Q: What does r2SCAN give for La<sub>2</sub>CoPt intermetallic (space group Amm2, No. 38)?
A: The asymmetry parameter of the electric field gradient at Co is 0.07, the electric field gradient V<sub>zz</sub> at Pt is 18.0 ×10²¹ V/m² and the asymmetry parameter of the electric field gradient at Pt is 0.91.

Task: estimate the r2SCAN result for HgZnF<sub>5</sub> (mercury zinc fluoride) (space group C2/c, No. 15).
Answer: electric field gradient V<sub>zz</sub> at Hg 1.80 ×10²¹ V/m², asymmetry parameter of the electric field gradient at Hg 0.47, Hg quadrupolar coupling constant C<sub>Q</sub> (absolute value) 16.9 MHz and highest-frequency Hg NQR line 8.73 MHz

Task: estimate the r2SCAN+rVV10 with HSE06 band edges result for a Ge<sub>As</sub> center in Ba(AsF<sub>6</sub>)<sub>2</sub> (space group P1, No. 1) (site 1a at 0.9 0.67 0.74) (remark: further charges may be stable).
Answer: transition level ε(+1/0) measured from the VBM 0.69 eV

Task: estimate the r2SCAN result for Hf<sub>2</sub>FeRu intermetallic (space group P4/mmm, No. 123).
Answer: mean spins by Hirshfeld partitioning (Fe) 1.11 μB

Q: What does r2SCAN + SOC give for MnCrTiO<sub>6</sub> (manganese chromium titanium oxide) (space group P4<sub>2</sub>nm, No. 102)?
A: The magnetic anisotropy constant K is 0.14 MJ/m³ and the magnetic anisotropy energy (MAE) is 0.038 meV per magnetic atom.

Task: estimate the r2SCAN + SOC result for FeCo6Ni (space group Amm2).
Answer: orbital moment per Fe atom (M ∥ c) 0.062 μ_B and Fe orbital magnetic moment (spin quantization axis along a) 0.060 μ_B

Task: estimate the r2SCAN result for YSc<sub>2</sub>Au intermetallic (space group Immm, No. 71).
Answer: electric field gradient V<sub>zz</sub> at Au -11.7 ×10²¹ V/m², asymmetry parameter of the electric field gradient at Au 0.77, Au quadrupolar coupling constant C<sub>Q</sub> (absolute value) 155 MHz and highest-frequency Au NQR line 84.6 MHz

Task: estimate the HSE06 + SOC result for p-type carriers in ordered Ga<sub>0.2</sub>Al<sub>0.8</sub>Sb (space group Imm2, No. 44).
Answer: maximum PF/τ at 900 K with a Seebeck coefficient of at least 100 μV/K in magnitude 32 ×10¹⁰ W/(m K² s)

Q: What does r2SCAN shifted to the HSE06 gap give for Mg3IrH5 (space group C2)?
A: The 589 nm absorption coefficient due to k-conserving transitions is 14 per μm.

Task: estimate the PBE0 result for the O<sub>i</sub>–Nb<sub>Hf</sub> complex in monoclinic HfO<sub>2</sub> (remark: Nb_Hf–O_i(+1) is lower with its parts further apart).
Answer: E<sub>bind</sub> ((Nb<sub>Hf</sub>–O<sub>i</sub>)<sup>+1</sup> formed from Nb<sub>Hf</sub><sup>+1</sup> + O<sub>i</sub><sup>0</sup>, positive = bound) -0.14 eV

Q: What does r2SCAN give for Au<sub>2</sub>GaBi intermetallic (space group Pmmn, No. 59)?
A: The asymmetry parameter of the electric field gradient at Bi is 0.03.

Task: estimate the r2SCAN + SOC result for MnNi2Ge3 (space group Cmmm).
Answer: orbital moment per Mn atom (M ∥ c) 0.004 μ_B and Mn orbital magnetic moment (spin quantization axis along a) 0.018 μ_B

Task: estimate the r2SCAN result for a dilute F<sub>P</sub> center in hexagonal MoP.
Answer: volume change of the host lattice -0.6 Å³ per solute atom and strongest impurity–vacancy binding energy (vacancy on a neighbouring site) 0.94 eV

Q: What does r2SCAN give for Tl<sub>2</sub>MoO<sub>4</sub> (thallium molybdenum oxide) (space group C2, No. 5)?
A: The rms atomic displacement of thallium per Cartesian direction at 298 K is 0.183 Å, the rms atomic displacement of molybdenum per Cartesian direction at 298 K is 0.142 Å and the rms atomic displacement of oxygen per Cartesian direction at 298 K is 0.210 Å.

Task: estimate the GW (G₀W₀@r2SCAN) result for Ag<sub>2</sub>SeO<sub>4</sub> (space group Fddd, No. 70).
Answer: theoretical direct band gap 3.17 eV, theoretical band-gap energy (incl. SOC) 2.94 eV and theoretical minimum direct band gap with spin-orbit coupling 3.14 eV

Task: estimate the HSE06 result for the V<sub>O</sub>–Hf<sub>Ga</sub> complex in monoclinic Ga<sub>2</sub>O<sub>3</sub> (remark: Hf_Ga–v_O(+3) is lower with its parts further apart).
Answer: transition level ε(+3/+1) measured from the VBM 2.47 eV and transition level ε(+3/+1) measured down from the CBM 1.73 eV

Task: estimate the r2SCAN result for a-Al<sub>0.8</sub>Ca<sub>0.2</sub>O<sub>1.4</sub> in contact with 4H-SiC (remark: a learned potential made the glass).
Answer: density of the insulating layer 2.839 g/cm³ and ion-clamped dielectric constant of the insulator 2.676

Q: What does r2SCAN + SOC give for Fe<sub>2</sub>CoPtN (iron cobalt platinum nitride) (space group P4/mmm, No. 123)?
A: The orbital moment per Fe atom (M ∥ c) is 0.061 μ_B, the orbital moment per Co atom (M ∥ c) is 0.045 μ_B and the Fe orbital magnetic moment (spin quantization axis along a) is 0.065 μ_B.

Q: What does r2SCAN give for Au-197 Moessbauer spectrometry of Mg<sub>3</sub>Au<sub>4</sub>Al intermetallic (space group P4/mmm, No. 123)?
A: The Au quadrupole splitting is -0.34 mm/s, the electric field gradient V<sub>zz</sub> at Au is -3.13 ×10²¹ V/m² and the asymmetry parameter of the electric field gradient at Au is 0.25.

Task: estimate the HSE06 result for BaNiNpSe<sub>3</sub> (barium nickel neptunium selenide) (space group Cmcm, No. 63).
Answer: theoretical bandgap energy 0.37 eV

Task: estimate the r2SCAN result for NiIr<sub>2</sub>S<sub>4</sub> (nickel iridium sulfide) (space group Fd-3m, No. 227).
Answer: Ir quadrupolar coupling constant C<sub>Q</sub> (absolute value) 156 MHz and highest-frequency Ir NQR line 78.3 MHz

Task: estimate the r2SCAN result for Ba<sub>4</sub>Ga<sub>4</sub>Al intermetallic (space group P4<sub>2</sub>/n, No. 86).
Answer: E_above_hull 103 meV atom⁻¹, density of states at the Fermi level 0.34 per eV per atom and band-structure Sommerfeld coefficient γ<sub>band</sub> 7.11 mJ/(mol K²)

Task: estimate the r2SCAN result for Y<sub>2</sub>RuPt intermetallic (space group P4/mmm, No. 123).
Answer: electric field gradient V<sub>zz</sub> at Pt 15.1 ×10²¹ V/m² and asymmetry parameter of the electric field gradient at Pt 0.00

Q: What does r2SCAN + SOC give for Cr<sub>4</sub>AlSiC<sub>2</sub> (space group P-6m2, No. 187)?
A: The magnetic anisotropy constant K is 0.27 MJ/m³ and the magnetic anisotropy energy (MAE) is 0.037 meV per magnetic atom.

Q: What does r2SCAN + SOC give for Hf<sub>4</sub>CoRh<sub>3</sub> intermetallic (space group I4/mmm, No. 139)?
A: The magnetic anisotropy constant K is 0.075 MJ/m³ and the magnetic anisotropy energy (MAE) is 0.064 meV per magnetic atom.

Q: What does r2SCAN with HSE06 band edges give for a Pb<sub>Bi</sub> center in Bi<sub>2</sub>W<sub>2</sub>O<sub>9</sub> (bismuth tungsten oxide) (space group Pbcn, No. 60) (in the growth that favours it most)?
A: The defect formation energy at mid-gap is 0.75 eV.

Q: What does r2SCAN give for MnCo<sub>3</sub>Pt<sub>4</sub> intermetallic (space group Pmma, No. 51)?
A: The asymmetry parameter of the electric field gradient at Mn is 0.13.

Q: What does r2SCAN give for Ir-193 Moessbauer spectrometry of Sc<sub>6</sub>IrPd<sub>5</sub> intermetallic (space group Cmmm, No. 65)?
A: The Ir quadrupole splitting is -0.29 mm/s, the electric field gradient V<sub>zz</sub> at Ir is -1.72 ×10²¹ V/m² and the asymmetry parameter of the electric field gradient at Ir is 0.79.

Q: What does r2SCAN + SOC give for VMnB<sub>4</sub> (vanadium manganese boride) (space group P6/mmm, No. 191)?
A: The magnetic anisotropy constant K is -0.60 MJ/m³ and the magnetic anisotropy energy (MAE) is -0.17 meV per magnetic atom.

Q: What does r2SCAN with HSE06 band edges give for a Sb<sub>Ge</sub> center in Bi<sub>2</sub>Ge<sub>3</sub>O<sub>9</sub> (space group P6<sub>3</sub>/m, No. 176) (in the growth that favours it most)?
A: The defect formation energy at mid-gap is 1.37 eV.

Task: estimate the r2SCAN + SOC result for RhPd<sub>8</sub>Pt<sub>2</sub> intermetallic (space group C2/m, No. 12).
Answer: magnetic anisotropy constant K 2.17 MJ/m³, magnetic anisotropy energy (MAE) 2.2 meV per magnetic atom, magnetocrystalline anisotropy field μ₀H_A 14 T, dimensionless magnetic hardness (κ) 4.09 and theoretical maximum energy product 32 kJ/m³

Q: What does r2SCAN + SOC give for MnAg<sub>2</sub>Au<sub>9</sub> intermetallic (space group P4/mmm, No. 123)?
A: The Mn orbital magnetic moment (spin quantization axis along a) is -0.002 μ_B and the orbital moment per Mn atom (M ∥ c) is -0.001 μ_B.